Simulation summary

MgZnO2:Mo (space group Pmc2₁) with Mo substituting 6.25% of Zn, [Mo_Zn] = 1.3×10²¹ cm⁻³, ordered alloy, periodic array of neutral dopants, at the undoped r2SCAN lattice, site symmetry 1, no spin-orbit coupling by DFT (r2SCAN) (remark: not checked against measurements; another form is close in energy, and other methods may prefer it; dopant states pin the Fermi level, so the carrier count is an estimate) → share of the conduction band edge on Mo 17 %, spin splitting of the conduction band edge (minority minus majority) 0.375 eV
P6_3mc ZnO with a substitutional Mo_Zn concentration of 5.9×10²⁰ cm⁻³ (1.39% of Zn sites), regular array of uncharged dopant atoms, r2SCAN-optimized cell of the undoped host, site point group 3m, spin-orbit effects omitted by DFT (r2SCAN) (remark: not checked against measurements) → share of the conduction band edge on Mo 0.8 %, spin splitting of the conduction band edge (minority minus majority) 0.014 eV